First-principles data

## HgMgTe (Hg content 62.9%) in F-43m, randomly substituted solid solution
r²SCAN+rVV10 results
formation energy per atom: -0.47 eV atom⁻¹

## BaZnSnS4 in Fdd2, zinc monovacancy (VZn), Wyckoff site 16b, x = 0.07, y = 0.13, z = 0.21
DD-RSH-CAM results
ε(2−/0) − Ev: 1.98 eV
Ec − ε(2−/0): 2.19 eV

## tetragonal Ru2Sn3, neutral ruthenium monovacancy (VRu), 2a position, fractional coordinates 0, 0, 0.25, ruthenium-rich environment
r2SCAN results
formation energy of the unrelaxed defect: 1.76 eV
ΔM_net: 0.0 μ_B

## hafnium oxide in Pca21, silicon–tantalum defect pair (SiHf–TaHf)
PBE0 results
remark: some electrons of Si_Hf–Ta_Hf(-4) may be the host's own; some electrons of Si_Hf–Ta_Hf(-6) may be the host's own; Si_Hf–Ta_Hf(-6) may not be converged; the host may rearrange around Si_Hf–Ta_Hf(-6); the host may rearrange around Si_Hf–Ta_Hf(-4)
ε(6−/4−) − Ev: 6.12 eV

## stannite copper cobalt germanium sulfide
r2SCAN results
net magnetic moment μ: 0.00 μ_B/atom

## 2H-tin disulfide in P-3m1, sulfur monovacancy (VS)
DD-RSH-CAM results
remark: further charges may be stable
ε(0/2+) − Ev: 1.76 eV
Ec − ε(0/2+): 1.03 eV

## MgBeSi2P4 in I-4, phosphorus monovacancy (VP)
r²SCAN with HSE06 band edges results
remark: further charges may be stable
number of unpaired electrons (q = +1): 0.00
number of unpaired electrons (q = 0): 1
number of unpaired electrons (q = -1): 0.00

## MgZnBi in C2/m
r²SCAN+rVV10 results
Fermi-level density of states g(EF) in the presence of SOC: 0.21 per eV per atom

## bixbyite In2O3 in Ia-3, O vacancy
HSE06 results
total magnetic moment in charge state +2: 0 μ_B
total magnetic moment in charge state +1: 1 μ_B

## ordered Mg0.5Hg0.5Te in I-42d, hydrogen interstitial (H_i)
DD-RSH-CAM results
ε(−/+) − Ev: 1.38 eV
Ec − ε(−/+): 0.64 eV

## cassiterite (tin dioxide), aluminum–gallium defect pair (AlSn–GaSn)
HSE06 results
remark: the host may rearrange around Al_Sn–Ga_Sn(0)
metastable ε(−/0) − Ev: 0.78 eV
metastable Ec − ε(−/0): 2.06 eV

## HfZrO4 in Pc, He migration by the interstitial mechanism, ordered ferroelectric, charge 0
HSE06 results
barrier to migration along the (0 1 0) plane: 1.40 eV

## Ba2P2Se6 in P21/c, P vacancy, in the growth that favours it most
r²SCAN+rVV10 with HSE06 band edges results
formation energy ΔEf with the Fermi level at the center of the bandgap: 1.48 eV

## AsPO5 in P212121, (010) surface, ending in O over O and As, from the bulk band edges
r2SCAN results
CBM depth below vacuum: 6.83 eV

## GeV4Se8 in I-4m2, neutral Se vacancy, site 8i at 0.27 0 0.13, Se-rich
r2SCAN results
formation energy of the unrelaxed defect: 2.54 eV
ΔM_net: -0.3 μ_B

## Sr3Mg2Cu2Sb4(10-11) slab in P-3m1, Cu-terminated, with Sb, Sr, Mg and Sb beneath
r²SCAN+rVV10 results
shift of the outer Cu atoms toward the vacuum, relative to the slab midplane: -0.57 Å

## C10H13O11Pr(0 1 0) slab in P-1, terminated by 2 H (out of H3O), with HO (out of H3O) and CH3 beneath, from the bulk band edges
r²SCAN+rVV10 results
remark: 4f levels left out
CBM depth below vacuum: 2.63 eV

## LaAu2Si2(0 0 1) slab in I4/mmm, terminated by a half-occupied layer of La, with Si beneath
r2SCAN results
work function: 2.80 eV

## Cu3Ag in P4/mmm, Y at infinite dilution
r2SCAN results
remark: it replaces Ag; with a chemical potential of 0.0 eV for the replaced atom
heat of solution ΔH_sol from the pure element: -0.12 eV

## AgZn2InS4 in I-42m, zinc-site lithium (LiZn), optimal growth conditions for forming the defect
r²SCAN with HSE06 band edges results
remark: further charges may be stable
formation energy ΔEf with the Fermi level at the center of the bandgap: 0.16 eV

## BaBe2Si2O7 in Pmn21, hydrogen interstitial (H_i), optimal growth conditions for forming the defect
r²SCAN with HSE06 band edges results
formation energy ΔEf with the Fermi level at the center of the bandgap: 1.73 eV

## Sn2O(CN2) in Pccn, Si on N's site
r²SCAN with HSE06 band edges results
ε(2+/3+) − Ev: 0.83 eV
Ec − ε(2+/3+): 1.16 eV

## HgGa4As4Se in R3m, gallium-site silicon (SiGa), 3a site (0, 0, 0.4), most favorable growth conditions for the defect
r²SCAN+rVV10 with HSE06 band edges results
formation energy ΔEf with the Fermi level at the center of the bandgap: 0.25 eV

## InAl2P3 in Cc, aluminum-site magnesium (MgAl), site 4a: 0.0 0.25 0.5
HSE06 results
ε(−/0) − Ev: 0.07 eV
Ec − ε(−/0): 2.25 eV